adsorbate-free W(110), adsorbed product of the step OH* → O* + H* (earlier: OH is adsorbed alone), at a coverage of 0.88/nm² / r2SCAN on r2SCAN+rVV10 geometries (remark: the product may have lower forms) / surface work function in the presence of the adsorbate: 4.88 eV
bare Cu(111), reacted BI3 (split into BI (on Cu) and 2 × I (on Cu)), coverage 1.14 per nm² / r2SCAN on r2SCAN+rVV10 geometries (remark: other products may be lower) / surface work function in the presence of the adsorbate: 4.68 eV
adsorbate-free Pt(111), reacted AsH3 (split into As (on Pt) and 3 × H (on Pt)), at a coverage of 0.94/nm² / r2SCAN on r2SCAN+rVV10 geometries (remark: other products may be lower) / surface work function in the presence of the adsorbate: 5.38 eV
adsorbate-free Ir(111), intact adsorbed HfCp(NMe2)3, at a coverage of 0.98/nm² / r2SCAN on r2SCAN+rVV10 geometries (remark: partly dissociated, with a bond stretched by over 18%) / surface work function in the presence of the adsorbate: 3.72 eV
clean TiN(100), adsorbed product of the step TaCl5 → TaCl4* + Cl*, at a coverage of 0.86/nm² / r2SCAN on r2SCAN+rVV10 geometries (remark: the product may have lower forms) / surface work function in the presence of the adsorbate: 4.16 eV
bare Pd(111), adsorbed product of the step H2O → OH* + H* (H2O dissociates at a bond to H), coverage 0.95 per nm² / r2SCAN on r2SCAN+rVV10 geometries (remark: the product may have lower forms) / surface work function in the presence of the adsorbate: 4.93 eV
clean, distorted cubic TaN(100) surface, adsorbed atomic H, at a coverage of 0.65/nm² / r2SCAN on r2SCAN+rVV10 geometries (remark: the thin slab distorts; the surface is metastable, as it has a lower form) / surface work function in the presence of the adsorbate: 3.45 eV
adsorbate-free Ta(110), adsorbed product of the step HfCl4 → HfCl3* + Cl*, at a coverage of 0.81/nm² / r2SCAN on r2SCAN+rVV10 geometries (remark: the product may have lower forms) / surface work function in the presence of the adsorbate: 4.54 eV
adsorbate-free Al(111), adsorbed product of the step CoCp(CO)2 → Co(C5H5)(CO)* + CO*, at a coverage of 0.91/nm² / r2SCAN on r2SCAN+rVV10 geometries (remark: the product may have lower forms) / surface work function in the presence of the adsorbate: 3.68 eV
bare C54-TiSi2(001), reacted MoCl5 (split into Cl3Mo (on Si and Ti) and 2 × Cl (on Ti)), coverage 0.64 per nm² / r2SCAN on r2SCAN+rVV10 geometries (remark: the thin slab distorts; the surface is metastable, as it has a lower form; may be in another magnetic state; other products may be lower) / surface work function in the presence of the adsorbate: 5.13 eV
Mo(110), with half a layer of O in threefold hollows (2×1), adsorbed product of the step MoO2Cl2 → MoO2Cl* + Cl*, coverage 0.89 per nm² / r2SCAN on r2SCAN+rVV10 geometries (remark: the product may have lower forms) / surface work function in the presence of the adsorbate: 5.49 eV